- near-interface O vacancy in SiO2/4H-SiC(1-100), a-SiO2 side, 3.2 Å from interface 2, site with 2 Si nearest neighbors: HSE06 (remark: one site in one model) net spin moment (charge state 0) 0.00 μB, shortest distance across the vacancy, Si-Si (charge state 0) 2.63 Å
- 4H-SiC (space group P63mc), P on Si's site next to interstitial C, 4H polytype, charge -1, C1 but nearly Cs symmetry: RPBE at r2SCAN's lattice bond length C-C (at the defect) 1.453 Å, bond length P-C (the shortest at the defect) 1.639 Å
- unpassivated Mo(110) surface, reaction Mo(CO)6 → Mo(CO)5* + CO* (dissociative adsorption), surface cell area 1.12 nm²: r2SCAN+rVV10 (remark: this method missed its lab check on barriers; a higher saddle may lie on the way; the saddle covers only a later part of the step) activation barrier (from the start of the path) 0.03 eV, transition-state energy (relative to the separated reactants) -5.32 eV, reverse barrier 0.45 eV
- Si40C44H60 model of a-SiC:H at 42 at% H, one N2 molecule, at the TS, bottleneck of one cell, d(center–nearest atom) = 1.63 Å in the unperturbed host, guest–host d_min = 2.06 Å for N···H: r2SCAN+rVV10 (remark: the glass is a bond-switching model; the top is approximate, as no saddle converged) Bader charge of the molecule -0.07 e, bond length in the molecule 1.112 Å, largest displacement of an atom of the glass 0.88 Å, strain energy of the glass 0.45 eV
- tetragonal (P42/nmc) ZrO2 with uncompensated O vacancies on 3.12% of the O sites, epitaxially constrained to the polar phase's -2% biaxially strained (001) plane, in its own most stable orientation, Zr32O62 cell: PBEsol (remark: not checked against measurements) calculated band gap (counting any defect levels) 0.94 eV
- isolated neutral Ba–Pb atom pair, head-on impact, CM-frame energies, lowest electronic state obtained: scalar-relativistic LDA (remark: not checked against measurements) distance of closest approach (at 300 eV) 1.056 Å, distance of closest approach (at 1000 eV) 0.792 Å, distance of closest approach (at 3000 eV) 0.581 Å
- Si0.5Ge0.5(100)-(2×1) surface, each dimer atom capped by one H, etch step (*Ge)2(*GeH)SiH + Cl2(g) → (*Ge)2SiHCl + *GeHCl (Cl2 breaking the Si-Ge dimer bond), 1.22 nm² cell, Si site starting with one 1.49 Å bond to H and 2.38, 2.39 and 2.44 Å bonds to Ge: r2SCAN+rVV10 (remark: one random arrangement of the alloy) zero-point correction to the activation barrier (from the adsorbed state) 0.00 eV, zero-point correction to the transition-state energy (relative to the separated reactants) 0.00 eV, zero-point correction to the adsorption energy before reaction 0.01 eV, zero-point correction to the reaction energy (from the separated reactants to the product) 0.05 eV
- interstitial H atom in the vicinity of the a-Al2O3/a-In3GaZn2O8 interface, 2.1 Å inside a-In3GaZn2O8 from interface 1, coordinated by 1 O (q = +1) or by 1 In and 1 Zn (q = -1): HSE06 (remark: one site in one model; shallow levels aren't counted; includes a wider rearrangement of the stack) stable charge across the gap of amorphous In3GaZn2O8 1 e
- NH3(ad) + I(ad) → NH2(ad) + HI(ad) on IrSi(011) (Si termination, b < a < c): harmonic transition-state theory on rev-vdW-DF2 (remark: this method missed its lab check on barriers) log10 of the forward rate constant in s⁻¹ (200 °C, per site at unit coverages) -1.2, log10 of the forward rate constant in s⁻¹ (300 °C, per site at unit coverages) 1.3, log10 of the forward rate constant in s⁻¹ (400 °C, per site at unit coverages) 3.1, log10 of the backward rate constant in s⁻¹ (300 °C, per site at unit coverages) 10.9
- Hf(NEt2)4 adsorbed on dried amorphous SiO2, with strained, exposed Si and 1.4 free OH per nm², associative (non-dissociative) adsorption at 0.34 nm⁻²: HSE06-D3//r2SCAN+rVV10 (remark: the same calculation in r2SCAN+rVV10 missed its lab check; one small patch, and a learned potential made the glass; the surface is metastable, as it has a lower form; at best metastable, as a reacted form is lower in r2SCAN+rVV10) adsorption energy (negative if bound) -1.61 eV
- splitting of surface-bound N2H4 into 2 surface-bound NH2 fragments on ruthenium(0001) with a pre-existing oxygen coverage of 11.8 atoms per nm², 1.02 nm² surface supercell: RPBE//rev-vdW-DF2 (remark: the layer rearranges into a higher form than its reference, and a lower one may exist) activation barrier from the adsorbed reactant 1.22 eV, reverse activation barrier from the separately adsorbed products 1.74 eV, energy of the transition state less that on the clean surface, both relative to the gas 1.12 eV
- H/Si(100)-(2×1) (1 ML, one H per dimer atom), Ru atom (in C5H5Ru; bonded to 5 C, and to 3 Si of the surface) of the adsorbed product of the step Si-H* + RuCp2 → Si-Ru(C5H5)* + CpH, 0.85 nm⁻² coverage: PBEsol ΔSCF on r2SCAN+rVV10 geometries (remark: not checked against measurements; the product may have lower forms; less sure, as electrons probably drifted into a level that the hole pulls down; less sure for a transition metal in a compound) core-level Ru 3d5/2 binding-energy shift (relative to Ru bonded to 10 C in gaseous RuCp2) -1.07 eV
- isolated neutral Co–Ag atom pair, unrestricted formalism, lowest electronic state obtained: scalar-relativistic r2SCAN net number of unpaired spins (1.6 Å apart) 2, net number of unpaired spins (1.8 Å apart) 2, net number of unpaired spins (2 Å apart) 2, net number of unpaired spins (2.2 Å apart) 2
- CoSi2(111) (bare, Si-Co-Si termination), S atom (bonded to 3 Si of the surface) of adsorbed atomic S, 0.91 nm⁻² coverage: r2SCAN on r2SCAN+rVV10 geometries (remark: a bond of the surface opens) Bader charge of S (ground state) -1.18 e, Bader charge of S (with the core hole, counting its charge) -0.82 e, adsorbate's gain of Bader electrons with the core hole (which overstates the charge transfer) 0.64
- a 5-atom Mn cluster on bare GaN(10-10), unreacted with the surface: PBEsol (remark: the same calculation in r2SCAN+rVV10 missed its lab check) energy of the heaped or upright form less the flat-lying form 0.84 eV
- a-Al2O3 slab with 7.2 surface OH per nm², reaction [C2H3O2]* + Hf(NMe2)4 → NMe2* + [C2H3O2]Hf(NMe2)3* (Hf(NMe2)4 = tetrakis(dimethylamido)hafnium) at a full inhibitor layer of acetic acid (bound by AcOH + OH* → C2H3O2* + H2O; 5.4 per nm²), less one molecule per cell,, 1.11 nm² surface unit cell: r2SCAN+rVV10 (remark: one patch of a glass that a learned potential made; the reference layer relaxed to a lower form; the slab has a lower form) reacting Hf-O distance at the transition state 3.52 Å, reacting N-Al distance at the transition state 2.61 Å, reacting Hf-N distance at the transition state 2.25 Å, reacting O-Al distance at the transition state 1.88 Å